Computed values

With r2SCAN, we obtain for a Ti2VPt5(1 0 1) slab (Ibam) a work function of 4.78 eV. Calculations on the (111) surface of ScNi (Pm-3m) (no spin) with r2SCAN+rVV10 yield a work function of 3.39 eV. With r2SCAN, we obtain for a TaVW(0 0 1) slab (P4/nmm) a work function of 3.66 eV. Calculations on a LaScPt2Ge2(01-12) slab (P-3m1) with r2SCAN yield a work function of 3.29 eV. With r2SCAN+rVV10, we obtain for a BiInO2(10-11) slab (P63/mmc) a work function of 4.54 eV. With r2SCAN, we obtain for a Sc3As2S(0 1 0) slab (Immm) a work function of 3.36 eV. Calculations on a Sc5Sn3(10-12) slab (P63/mcm) with r2SCAN yield a work function of 3.85 eV. Calculations on a Co2AsTe2(0001) slab (P63/mmc) (non-spin-polarized) with PBEsol yield a work function of 4.67 eV. With PBEsol, we obtain for the (150) surface of Nb3AlC (Cmcm) a work function of 3.97 eV. Calculations on a Th2Tl(1 1 1) slab (I4/mcm) with r2SCAN yield a work function of 3.42 eV. Calculations on a Fe4Ga(2 1 1) slab (I4/m) with r2SCAN yield a work function of 3.90 eV. Calculations on a MgZr4N5(3 1 -2) slab (C2/m) with r2SCAN yield a work function of 2.06 eV.